Calculated properties

A 2D sheet of W3ReS6Se2 (space group #8) (2 ML) was studied in PBE+D3(BJ) (remark: doubtful), where its electron work function equals 4.09 eV.
The (001) surface plane of Ti3CN2 (space group #71) (9.1 Å thin film) was studied in PBE, where its electron work function equals 3.03 eV.
Within PBE, the (10-11) surface of Os (space group P63/mmc) (12.5 Å film) is found to have an electron work function of 5.24 eV. Experimentally, Os (P63/mmc) has a work function of 6 eV (polycrystal, Richardson value with fitted prefactor, thermionic emission).
The (100) surface plane of Ni2GeSi (space group #31) (8.4 Å thin film) was studied in PBEsol, where its electron work function equals 4.80 eV.
The (100) surface plane of HfTa2O6 (space group #139) (7.1 Å thin film) was studied in revPBE, where its electron work function equals 2.65 eV.
The (101) surface of L10 PdPt (space group P4/mmm) (13.5 Å film) was studied in PBE, where its electron work function equals 5.47 eV.
A 2D sheet of Hf2TiSe6 (space group #148) (2 ML) was studied in PBE+D3(BJ), where its electron work function equals 5.27 eV.
Within PBEsol, the (110) surface plane of PtPdGeSi (space group #26) (9.3 Å thin film) is found to have an electron work function of 4.83 eV.
Within PBEsol, the (100) surface plane of GeSi2C2Sn (space group #44) (7.8 Å thin film) is found to have an electron work function of 4.61 eV.
A (100) film of HfO2 (about 7 Å thick, with S for the outermost O) was studied in revPBE, where its electron work function equals 4.09 eV.
The (010) surface plane of Sn2GeSi (space group #8) (11.0 Å thin film) was studied in LDA, where its electron work function equals 4.30 eV.
Within r2SCAN, a (110)-oriented film of CoCuAl2 (thickness of about 10 Å, with substitution of the outermost Al by Sn) is found to have an electron work function of 4.13 eV.
The (110) surface plane of MoSi2-type FeAl2 (4.2 Å thin film) was studied in LDA (remark: doubtful), where its electron work function equals 4.73 eV.
The (010) surface plane of NaLiGa8 (space group #12) (6.3 Å thin film) was studied in AM05, where its electron work function equals 3.73 eV.
The (11-20) surface plane of Ca2P (space group #166) (18.7 Å thin film) was studied in r2SCAN, where its electron work function equals 2.92 eV.
The (11-20) surface of WC-type NbN (space group P-6m2) (11.8 Å film) was studied in r2SCAN, where its electron work function equals 4.15 eV. When NbN (phase not stated) is measured, the work function is 3.92 eV.
A 2D sheet of MoPBr (space group #160) (2 ML) was studied in PBE (remark: doubtful), where its electron work function equals 3.41 eV.
Within PBE, the (100) surface plane of PtNiAl2 (space group #31) (6.2 Å thin film) is found to have an electron work function of 4.68 eV.
Within r2SCAN, a sheet of Ta3Te4S2 is found to have an electron work function of 4.54 eV.
The (110) surface of NbAs (space group I41md) (8.5 Å film) was studied in PBEsol, where its electron work function equals 4.09 eV.
Within PBE, the (001) surface plane of Ti2Pd3 (space group #63) (9.3 Å thin film) is found to have an electron work function of 4.33 eV.
Within PBEsol, the (100) surface of ScVB2 (space group Pmn21) (6.1 Å film) is found to have an electron work function of 3.68 eV.
Within PBE, the (0001) surface of Lu (space group P63/mmc) (16.4 Å film) is found to have an electron work function of 3.35 eV. As measured, Lu (hcp, P63/mmc) has a work function of 3.3 eV.
Within PBEsol, the (11-20) surface plane of CoCu (space group #187) (3.7 Å thin film) is found to have an electron work function of 4.60 eV.
The (010) surface plane of MnP-type zirconium monotelluride (space group #62) (9.3 Å thin film) was studied in PBE, where its electron work function equals 3.64 eV.
The (110) surface plane of half-Heusler niobium iron antimonide (12.6 Å thin film) was studied in PBE (remark: doubtful), where its electron work function equals 4.10 eV.
Within LDA, a 2D sheet of molybdenum diselenide (space group #11) (4 ML) is found to have an electron work function of 5.37 eV. When MoSe2 (phase not stated) is measured, the work function is 4.3 eV (n-type, exfoliated monolayer on graphene/SiC, Kelvin probe microscopy).
Within PBEsol, the (110) surface plane of PtNiZn2 (space group #47) (8.6 Å thin film) is found to have an electron work function of 4.98 eV.
Within PBE, a (11-20)-oriented film of tantalum nitride (thickness of about 9 Å, with substitution of the outermost Ta by V) is found to have an electron work function of 4.04 eV.
A (110)-oriented film of CeHfN2 (approximately 7 Å thick, {100} in cubic notation, with lutetium replacing the outermost cerium) was studied in PBE (remark: doubtful), where its electron work function equals 2.27 eV.
The (010) surface of CaZrCo4Si4 (space group C2/m) (5.7 Å film) was studied in PW91, where its electron work function equals 3.92 eV.
Within PBE, the (11-20) surface of TiTaCAl (space group R3m) (4.6 Å film) is found to have an electron work function of 3.80 eV.